First-principles data

## trigonal InAl₃P₃Bi (space group P3m1, No. 156)
PBEsol results
formation energy per atom: -0.23 eV atom⁻¹

## tetragonal Ti₇Au (space group P4/mmm, No. 123)
r2SCAN results
formation energy per atom: -0.09 eV atom⁻¹

## PbCd5Te3S3 (space group P1)
PBEsol results
formation energy per atom: -0.45 eV atom⁻¹

## monoclinic Sr₅MgSe₅S (space group Cm, No. 8)
PBEsol results
formation energy per atom: -1.92 eV atom⁻¹

## monoclinic HfZrSn₂Se₄Te₄ (space group C2/m, No. 12)
LDA results
remark: doubtful: it includes the strain energy of another functional's geometry
formation energy per atom: -0.61 eV atom⁻¹

## In2Au3As5 (space group R3m)
MS-PBEl results
remark: doubtful: it includes the strain energy of another functional's geometry
formation energy per atom: 0.06 eV atom⁻¹

## PtRh2Cu (space group Cmmm)
r²SCAN+SOC results
formation energy per atom: 0.02 eV atom⁻¹

## monoclinic AuCuGa₂Te₂Se₂ (space group C2, No. 5)
PBEsol results
formation energy per atom: -0.27 eV atom⁻¹